Crystal  Space group  Functional  Remark  Energy of mixing from GaN and TiN in the Fm-3m structure [meV/atom]
TiGa3N4  Pm-3m  HSE06  doubtful: it includes the strain energy of another functional's geometry  155.8
TiGaN2  P4/mmm  LDA (VWN)  doubtful: it includes the strain energy of another functional's geometry  164.9